Calculated properties

Formula & Case & Theory & Remark & Result \\
\hline
reduced-density amorphous InGaZnO$_4$ (ρ = 5.24 g cm⁻³) & O atom (neighbours Ga at 1.92 Å (which has 4 O), In at 2.16 Å (4 O), In at 2.37 Å (6 O), Zn at 2.37 Å (4 O); 2.19 Å from the defect) at an O vacancy (charge +2; the missing O was bonded to 1 In and 2 Ga; nearest metals Ga at 1.9 Å, Ga at 2.0 Å, In at 2.6 Å, In at 3.0 Å and Zn at 3.5 Å), broadening of 1 eV, energy axis shifted so the ZnO peak matches experiment & LAK with a full core hole on r²SCAN geometries & such values missed their lab check; a learned potential made the glass & oxygen K-edge XAS onset (0.25 Mb cross-section threshold) 531.39 eV; center of gravity of the O K-edge absorption from 528 to 548 eV 537.89 eV; E$_{peak}$ (O K-edge XAS, peak 1 of 2) 532.5 eV; O K-edge XAS peak position (peak 2 of 2) 540.8 eV \\
amorphous In-Ga mixed oxide with a molar In-to-Ga ratio of 3:1 & O atom (neighbours Ga at 1.85 Å (which has 4 O), In at 2.16 Å (5 O), In at 2.24 Å (3 O); 3.08 Å from the defect) at an O vacancy (charge 0; the missing O was bonded to 3 In; nearest metals In at 1.6 Å, In at 2.2 Å, In at 2.6 Å, In at 2.8 Å and Ga at 3.0 Å), broadening of 1 eV, energy axis shifted so the ZnO peak matches experiment & r²SCAN with a full core hole & such values missed their lab check; a learned potential made the glass & oxygen K-edge XAS onset (0.25 Mb cross-section threshold) 531.79 eV; center of gravity of the O K-edge absorption from 528 to 548 eV 538.05 eV; E$_{peak}$ (O K-edge XAS, peak 1 of 3) 534.4 eV; O K-edge XAS peak position (peak 2 of 3) 538.0 eV; O K-edge XANES peak position (peak 3 of 3) 541.9 eV \\
a-InGaZnO (In:Ga:Zn = 3:2:1) & O atom (of those within 4 Å) whose 1s level changes most at an O vacancy (charge 0) & r²SCAN with a full core hole & such values missed their lab check; a learned potential made the glass; some sites may ionize in a larger cell; some sites aren't minima in HSE06; some sites include a lasting rearrangement of the glass & arithmetic mean of the oxygen K-edge onsets of 32 sites (defined at 0.25 Mb, 1 eV spectral broadening, energy axis calibrated with the measured ZnO peak) 531.68 eV; lowest O K-edge XAS onset energy among 32 sites (at a cross section of 0.25 Mb, broadened by 1 eV, aligned to the experimental ZnO peak) 530.29 eV; upper end of the range of oxygen K-edge onsets across 32 sites (defined at 0.25 Mb, 1 eV spectral broadening, energy axis calibrated with the measured ZnO peak) 532.85 eV; SD (1σ) of the O K-edge XANES onset energy over 32 sites 0.60 eV; average O K-edge XAS onset for the 7 atoms with 2 In and 1 Ga nearest neighbors (σ$_{abs}$ = 0.25 Mb, 1 eV broadening, calibrated against the measured peak of ZnO) 531.68 eV; ⟨E$_{onset}$⟩ of the O K edge (mean of 3 sites coordinated to 3 In, σ$_{abs}$ = 0.25 Mb, broadening 1 eV, aligned to exp. ZnO peak) 530.90 eV \\
amorphous In-Ga-Zn oxide (In:Ga:Zn = 2:1:3) & O atom (of those within 4 Å) whose 1s level changes most at an O vacancy (charge 0) & LAK with a full core hole on r²SCAN geometries & such values missed their lab check; a learned potential made the glass; some sites may ionize in a larger cell; some sites include a lasting rearrangement of the glass & arithmetic mean of the oxygen K-edge onsets of 27 sites (defined at 0.25 Mb, 1 eV spectral broadening, energy axis calibrated with the measured ZnO peak) 531.55 eV; lowest O K-edge XAS onset energy among 27 sites (at a cross section of 0.25 Mb, broadened by 1 eV, aligned to the experimental ZnO peak) 530.65 eV; upper end of the range of oxygen K-edge onsets across 27 sites (defined at 0.25 Mb, 1 eV spectral broadening, energy axis calibrated with the measured ZnO peak) 532.25 eV; SD (1σ) of the O K-edge XANES onset energy over 27 sites 0.37 eV; average O K-edge XAS onset for the 3 atoms with 2 In and 1 Ga nearest neighbors (σ$_{abs}$ = 0.25 Mb, 1 eV broadening, calibrated against the measured peak of ZnO) 531.72 eV; average O K-edge XAS onset for the 4 atoms with 2 In and 2 Zn nearest neighbors (σ$_{abs}$ = 0.25 Mb, 1 eV broadening, calibrated against the measured peak of ZnO) 531.20 eV \\
amorphous In-Ga mixed oxide with a molar In-to-Ga ratio of 1:2 & O atom (neighbours Ga at 1.84 Å (which has 4 O), Ga at 1.89 Å (5 O), Ga at 2.11 Å (5 O)), non-defective cell, melt-quench realization 7, spectrum broadened by 1 eV, photon energies calibrated using the experimental ZnO peak & r²SCAN with half a core hole & such values missed their lab check; a learned potential made the glass & oxygen K-edge XAS onset (0.25 Mb cross-section threshold) 532.68 eV; center of gravity of the O K-edge absorption from 528 to 548 eV 539.20 eV; E$_{peak}$ (O K-edge XAS, peak 1 of 3) 537.8 eV; O K-edge XAS peak position (peak 2 of 3) 539.6 eV; O K-edge XANES peak position (peak 3 of 3) 545.8 eV \\
amorphous Ga-Zn oxide (Ga:Zn = 5:1) & O atom (of a hydroxyl; neighbours Ga at 1.89 Å (which has 5 O), Ga at 1.90 Å (5 O); H at 1.004 Å; 1.0 Å from the defect) at interstitial H (charge +1; as a hydroxyl; nearest metals Zn at 2.4 Å, Ga at 2.6 Å, Ga at 2.6 Å, Zn at 2.8 Å and Zn at 2.8 Å), 1 eV broadening, energy scale calibrated to ZnO's measured peak & LAK with a full core hole on r²SCAN geometries & such values missed their lab check; a learned potential made the glass & oxygen K-edge XAS onset (0.25 Mb cross-section threshold) 534.29 eV; center of gravity of the O K-edge absorption from 528 to 548 eV 540.17 eV; E$_{peak}$ (O K-edge XAS, peak 1 of 3) 536.2 eV; O K-edge XAS peak position (peak 2 of 3) 539.5 eV; O K-edge XANES peak position (peak 3 of 3) 542.5 eV \\
amorphous In-Ga mixed oxide with a molar In-to-Ga ratio of 1:1 & random O atom, defect-free & r²SCAN with half a core hole & such values missed their lab check; a learned potential made the glass & ⟨E$_{onset}$⟩ of the O K edge (mean of 7 sites coordinated to 3 In, σ$_{abs}$ = 0.25 Mb, broadening 1 eV, aligned to exp. ZnO peak) 531.28 eV; average O K-edge XAS onset for the 6 atoms with 3 In and 1 Ga nearest neighbors (σ$_{abs}$ = 0.25 Mb, 1 eV broadening, calibrated against the measured peak of ZnO) 531.96 eV; ⟨E$_{onset}$⟩ of the O K edge (mean of 3 sites coordinated to 4 In, σ$_{abs}$ = 0.25 Mb, broadening 1 eV, aligned to exp. ZnO peak) 531.66 eV; average O K-edge XAS onset for the 17 atoms with 1 In and 2 Ga nearest neighbors (σ$_{abs}$ = 0.25 Mb, 1 eV broadening, calibrated against the measured peak of ZnO) 532.34 eV; spectral center of mass of the oxygen K-edge XAS within 528–548 eV, after 1 eV broadening and alignment to the measured ZnO peak, mean over 64 sites 538.84 eV; spectral centre of mass of the O K-edge absorption (528 to 548 eV, 1 eV smearing, calibrated using the measured peak of ZnO, minimum among 64 sites) 537.95 eV \\
amorphous Ga-Zn mixed oxide with a molar Ga-to-Zn ratio of 1:2 & O atom (neighbours Zn at 1.86 Å (which has 2 O), Zn at 1.90 Å (4 O), Zn at 2.05 Å (4 O), Zn at 2.10 Å (4 O); 2.67 Å from the defect) at an O vacancy (charge 0; the missing O was bonded to 1 Ga and 3 Zn; nearest metals Zn at 1.4 Å, Ga at 1.7 Å, Zn at 2.5 Å, Zn at 2.7 Å and Zn at 2.8 Å), broadening of 1 eV, energy axis shifted so the ZnO peak matches experiment & LAK with a full core hole on r²SCAN geometries & such values missed their lab check; a learned potential made the glass & oxygen K-edge XAS onset (0.25 Mb cross-section threshold) 531.77 eV; center of gravity of the O K-edge absorption from 528 to 548 eV 538.65 eV; E$_{peak}$ (O K-edge XAS, peak 1 of 3) 534.5 eV; O K-edge XAS peak position (peak 2 of 3) 536.5 eV; O K-edge XANES peak position (peak 3 of 3) 545.1 eV \\
a-InGaZnO (In:Ga:Zn = 1:4:1) & O atom (neighbours Ga at 1.83 Å (which has 4 O), Ga at 1.87 Å (4 O), In at 2.21 Å (6 O)), non-defective cell, melt-quench realization 4, spectrum broadened by 1 eV, photon energies calibrated using the experimental ZnO peak & r²SCAN with a full core hole & such values missed their lab check; a learned potential made the glass & oxygen K-edge XAS onset (0.25 Mb cross-section threshold) 532.63 eV; center of gravity of the O K-edge absorption from 528 to 548 eV 538.55 eV; E$_{peak}$ (O K-edge XAS, peak 1 of 3) 533.7 eV; O K-edge XAS peak position (peak 2 of 3) 536.2 eV; O K-edge XANES peak position (peak 3 of 3) 538.0 eV \\
a-InGaZnO (In:Ga:Zn = 2:3:1) & O atom (neighbours Ga at 1.90 Å (which has 6 O), Ga at 1.93 Å (5 O), In at 2.10 Å (6 O)), non-defective cell, melt-quench realization 2, spectrum broadened by 1 eV, photon energies calibrated using the experimental ZnO peak & r²SCAN with half a core hole & such values missed their lab check; a learned potential made the glass & oxygen K-edge XAS onset (0.25 Mb cross-section threshold) 531.43 eV; center of gravity of the O K-edge absorption from 528 to 548 eV 539.26 eV; E$_{peak}$ (O K-edge XAS, peak 1 of 4) 532.8 eV; O K-edge XAS peak position (peak 2 of 4) 534.9 eV; O K-edge XANES peak position (peak 3 of 4) 540.3 eV; O K-edge XANES peak energy (peak 4 of 4) 542.1 eV \\
amorphous Ga-Zn mixed oxide with a molar Ga-to-Zn ratio of 1:1 & O atom (neighbours Ga at 1.94 Å (which has 4 O), Zn at 2.05 Å (4 O), Zn at 2.09 Å (5 O), Zn at 2.10 Å (5 O)), non-defective cell, melt-quench realization 1, spectrum broadened by 1 eV, photon energies calibrated using the experimental ZnO peak & r²SCAN with a full core hole & such values missed their lab check; a learned potential made the glass & oxygen K-edge XAS onset (0.25 Mb cross-section threshold) 531.76 eV; center of gravity of the O K-edge absorption from 528 to 548 eV 538.42 eV; E$_{peak}$ (O K-edge XAS, peak 1 of 4) 532.8 eV; O K-edge XAS peak position (peak 2 of 4) 536.9 eV; O K-edge XANES peak position (peak 3 of 4) 540.2 eV; O K-edge XANES peak energy (peak 4 of 4) 542.8 eV \\
amorphous In-Ga-Zn oxide (In:Ga:Zn = 2:1:1) & hydroxyl's O at interstitial H (charge +1) & LAK with a full core hole on r²SCAN geometries & such values missed their lab check; a learned potential made the glass; some sites aren't minima in HSE06; some sites include a lasting rearrangement of the glass & arithmetic mean of the oxygen K-edge onsets of 33 sites (defined at 0.25 Mb, 1 eV spectral broadening, energy axis calibrated with the measured ZnO peak) 533.51 eV; lowest O K-edge XAS onset energy among 33 sites (at a cross section of 0.25 Mb, broadened by 1 eV, aligned to the experimental ZnO peak) 532.74 eV; upper end of the range of oxygen K-edge onsets across 33 sites (defined at 0.25 Mb, 1 eV spectral broadening, energy axis calibrated with the measured ZnO peak) 534.51 eV; SD (1σ) of the O K-edge XANES onset energy over 33 sites 0.45 eV; average O K-edge XAS onset for the 7 atoms with 2 In and 1 Zn nearest neighbors (σ$_{abs}$ = 0.25 Mb, 1 eV broadening, calibrated against the measured peak of ZnO) 533.18 eV; ⟨E$_{onset}$⟩ of the O K edge (mean of 8 sites coordinated to 3 In, σ$_{abs}$ = 0.25 Mb, broadening 1 eV, aligned to exp. ZnO peak) 533.27 eV \\
amorphous In-Zn mixed oxide with a molar In-to-Zn ratio of 1:3 & O atom (of a hydroxyl; neighbours Zn at 2.01 Å (which has 4 O), In at 2.10 Å (5 O), In at 2.54 Å (6 O); H at 0.997 Å; 1.0 Å from the defect) at interstitial H (charge +1; as a hydroxyl; nearest metals Zn at 2.3 Å, Zn at 2.5 Å, In at 2.8 Å, In at 2.8 Å and In at 3.0 Å), broadening of 1 eV, energy axis shifted so the ZnO peak matches experiment & r²SCAN with half a core hole & such values missed their lab check; a learned potential made the glass; includes a lasting rearrangement of the glass & oxygen K-edge XAS onset (0.25 Mb cross-section threshold) 533.01 eV; center of gravity of the O K-edge absorption from 528 to 548 eV 540.03 eV; E$_{peak}$ (O K-edge XAS, peak 1 of 4) 534.8 eV; O K-edge XAS peak position (peak 2 of 4) 537.7 eV; O K-edge XANES peak position (peak 3 of 4) 539.5 eV; O K-edge XANES peak energy (peak 4 of 4) 541.9 eV \\
a-InGaZnO (In:Ga:Zn = 5:1:6) & O atom (neighbours Ga at 1.82 Å (which has 4 O), Zn at 1.97 Å (4 O), Zn at 2.02 Å (5 O), Zn at 2.03 Å (5 O)), quenched structure 7 without defects, reorganized into a lower-energy form, spectrum broadened by 1 eV, energy scale aligned using the measured ZnO peak & r²SCAN with half a core hole & such values missed their lab check; a learned potential made the glass & oxygen K-edge XAS onset (0.25 Mb cross-section threshold) 532.92 eV; center of gravity of the O K-edge absorption from 528 to 548 eV 538.92 eV; energy of the sole O K-edge XANES peak 536.7 eV \\
a-InGaZnO (In:Ga:Zn = 1:1:2) & mean spectrum of 64 random O atoms, pristine, broadened by 1 eV, energies aligned to the experimental peak of ZnO & r²SCAN with half a core hole & such values missed their lab check; a learned potential made the glass & oxygen K-edge XAS onset (0.25 Mb cross-section threshold) 531.88 eV; center of gravity of the O K-edge absorption from 528 to 548 eV 538.84 eV; energy of the sole O K-edge XANES peak 537.5 eV \\
amorphous In-Ga oxide (In:Ga = 2:1) & O atom (of a hydroxyl; neighbours In at 2.13 Å (which has 5 O), In at 2.14 Å (6 O); H at 0.977 Å; 0.98 Å from the defect) at interstitial H (charge +1; as a hydroxyl; nearest metals In at 2.6 Å, In at 2.8 Å, In at 2.8 Å, Ga at 3.3 Å and In at 3.6 Å), 1 eV broadening, energy scale calibrated to ZnO's measured peak & r²SCAN with half a core hole & such values missed their lab check; a learned potential made the glass & oxygen K-edge XAS onset (0.25 Mb cross-section threshold) 532.55 eV; center of gravity of the O K-edge absorption from 528 to 548 eV 539.90 eV; E$_{peak}$ (O K-edge XAS, peak 1 of 3) 534.0 eV; O K-edge XAS peak position (peak 2 of 3) 539.2 eV; O K-edge XANES peak position (peak 3 of 3) 546.8 eV \\
amorphous Ga-Zn mixed oxide with a molar Ga-to-Zn ratio of 1:5 & O atom (neighbours Zn at 1.95 Å (which has 4 O), Zn at 1.96 Å (4 O), Zn at 2.00 Å (4 O), Ga at 2.11 Å (5 O)), non-defective cell, melt-quench realization 3, spectrum broadened by 1 eV, photon energies calibrated using the experimental ZnO peak & LAK with a full core hole on r²SCAN geometries & such values missed their lab check; a learned potential made the glass & oxygen K-edge XAS onset (0.25 Mb cross-section threshold) 531.99 eV; center of gravity of the O K-edge absorption from 528 to 548 eV 538.56 eV; E$_{peak}$ (O K-edge XAS, peak 1 of 2) 534.2 eV; O K-edge XAS peak position (peak 2 of 2) 544.1 eV \\
amorphous In-Zn mixed oxide with a molar In-to-Zn ratio of 5:1 & O atom (neighbours In at 2.06 Å (which has 5 O), In at 2.07 Å (6 O), In at 2.15 Å (6 O)), non-defective cell, melt-quench realization 7, spectrum broadened by 1 eV, photon energies calibrated using the experimental ZnO peak & r²SCAN with half a core hole & such values missed their lab check; a learned potential made the glass & oxygen K-edge XAS onset (0.25 Mb cross-section threshold) 531.26 eV; center of gravity of the O K-edge absorption from 528 to 548 eV 538.37 eV; E$_{peak}$ (O K-edge XAS, peak 1 of 3) 533.3 eV; O K-edge XAS peak position (peak 2 of 3) 536.7 eV; O K-edge XANES peak position (peak 3 of 3) 540.4 eV \\
amorphous In-Ga mixed oxide with a molar In-to-Ga ratio of 1:5 & O atom (neighbours Ga at 1.82 Å (which has 4 O), Ga at 1.96 Å (5 O), In at 2.04 Å (5 O)), non-defective cell, melt-quench realization 3, spectrum broadened by 1 eV, photon energies calibrated using the experimental ZnO peak & r²SCAN with half a core hole & such values missed their lab check; a learned potential made the glass & oxygen K-edge XAS onset (0.25 Mb cross-section threshold) 532.11 eV; center of gravity of the O K-edge absorption from 528 to 548 eV 539.34 eV; E$_{peak}$ (O K-edge XAS, peak 1 of 3) 534.9 eV; O K-edge XAS peak position (peak 2 of 3) 536.8 eV; O K-edge XANES peak position (peak 3 of 3) 539.8 eV \\
a-InGaZnO (In:Ga:Zn = 10:1:1) & O atom (of a hydroxyl; neighbours Zn at 1.93 Å (which has 5 O), In at 2.08 Å (6 O); H at 0.996 Å; 1.0 Å from the defect) at interstitial H (charge +1; as a hydroxyl; nearest metals In at 2.6 Å, In at 2.6 Å, Zn at 2.7 Å, In at 2.8 Å and In at 3.3 Å), broadening of 1 eV, energy axis shifted so the ZnO peak matches experiment & LAK with a full core hole on r²SCAN geometries & such values missed their lab check; a learned potential made the glass & oxygen K-edge XAS onset (0.25 Mb cross-section threshold) 532.96 eV; center of gravity of the O K-edge absorption from 528 to 548 eV 539.90 eV; E$_{peak}$ (O K-edge XAS, peak 1 of 3) 535.8 eV; O K-edge XAS peak position (peak 2 of 3) 538.7 eV; O K-edge XANES peak position (peak 3 of 3) 541.6 eV \\
a-InGaZnO (In:Ga:Zn = 1:2:1) & O atom (neighbours Ga at 1.87 Å (which has 5 O), Ga at 1.88 Å (3 O), In at 2.08 Å (5 O); 2.57 Å from the defect) at an O vacancy (charge 0; the missing O was bonded to 1 In and 2 Ga; nearest metals Ga at 1.6 Å, Ga at 1.6 Å, In at 2.9 Å, Ga at 3.1 Å and Zn at 3.1 Å), broadening of 1 eV, energy axis shifted so the ZnO peak matches experiment & r²SCAN with half a core hole & such values missed their lab check; a learned potential made the glass & oxygen K-edge XAS onset (0.25 Mb cross-section threshold) 532.06 eV; center of gravity of the O K-edge absorption from 528 to 548 eV 538.91 eV; E$_{peak}$ (O K-edge XAS, peak 1 of 2) 535.5 eV; O K-edge XAS peak position (peak 2 of 2) 538.4 eV \\
amorphous In-Zn mixed oxide with a molar In-to-Zn ratio of 2:1 & O atom (neighbours In at 2.03 Å (which has 5 O), In at 2.15 Å (6 O), In at 2.18 Å (6 O)), non-defective cell, melt-quench realization 5, spectrum broadened by 1 eV, photon energies calibrated using the experimental ZnO peak & r²SCAN with half a core hole & such values missed their lab check; a learned potential made the glass & oxygen K-edge XAS onset (0.25 Mb cross-section threshold) 530.82 eV; center of gravity of the O K-edge absorption from 528 to 548 eV 538.49 eV; E$_{peak}$ (O K-edge XAS, peak 1 of 4) 533.4 eV; O K-edge XAS peak position (peak 2 of 4) 537.7 eV; O K-edge XANES peak position (peak 3 of 4) 539.9 eV; O K-edge XANES peak energy (peak 4 of 4) 546.4 eV \\
amorphous Ga-Zn mixed oxide with a molar Ga-to-Zn ratio of 2:1 & O atom (of a hydroxyl; neighbours Ga at 1.94 Å (which has 4 O), Zn at 2.11 Å (4 O), Zn at 2.14 Å (4 O); H at 0.974 Å; 0.97 Å from the defect) at interstitial H (charge +1; as a hydroxyl; nearest metals Ga at 2.4 Å, Zn at 2.5 Å, Zn at 2.6 Å, Ga at 2.8 Å and Ga at 3.1 Å), broadening of 1 eV, energy axis shifted so the ZnO peak matches experiment & LAK with a full core hole on r²SCAN geometries & such values missed their lab check; a learned potential made the glass & oxygen K-edge XAS onset (0.25 Mb cross-section threshold) 534.46 eV; center of gravity of the O K-edge absorption from 528 to 548 eV 539.16 eV; energy of the sole O K-edge XANES peak 537.4 eV \\
amorphous In-Zn mixed oxide with a molar In-to-Zn ratio of 1:2 & random O atom, defect-free & r²SCAN with a full core hole & such values missed their lab check; a learned potential made the glass & arithmetic mean of the oxygen K-edge onsets of 56 sites (defined at 0.25 Mb, 1 eV spectral broadening, energy axis calibrated with the measured ZnO peak) 531.75 eV; lowest O K-edge XAS onset energy among 56 sites (at a cross section of 0.25 Mb, broadened by 1 eV, aligned to the experimental ZnO peak) 531.05 eV; upper end of the range of oxygen K-edge onsets across 56 sites (defined at 0.25 Mb, 1 eV spectral broadening, energy axis calibrated with the measured ZnO peak) 532.58 eV; SD (1σ) of the O K-edge XANES onset energy over 56 sites 0.30 eV; average O K-edge XAS onset for the 4 atoms with 2 In and 1 Zn nearest neighbors (σ$_{abs}$ = 0.25 Mb, 1 eV broadening, calibrated against the measured peak of ZnO) 531.35 eV; average O K-edge XAS onset for the 17 atoms with 2 In and 2 Zn nearest neighbors (σ$_{abs}$ = 0.25 Mb, 1 eV broadening, calibrated against the measured peak of ZnO) 531.67 eV \\